Calculated properties

With DFT-r2SCAN, we obtain for TaCu2Al (P4/mmm) (remark: without LO-TO splitting) a highest zone-center phonon frequency of 299 cm⁻¹.

With TASK, we obtain for Mg3BN3 (P4/mmm, no. 123) (+2% biaxial strain in the (001) plane, other dimensions held) a median energy of the optical transitions of 9.131 eV.

With DFT-PBEsol, we obtain for SnPbMg2Se2Te2 (P3m1, no. 156) a hole mass (harmonic mean over directions) of 0.552 m_e and a median energy of the optical transitions of 3.565 eV.

Experiment gives unstrained ZnO (wurtzite, P63mc) a band gap of 3.2 eV. With DD-RSH-CAM, we obtain for ZnO (P3m1, no. 156) (+2.4% uniaxial strain along [11-20]) a calculated band gap of 3.19 eV.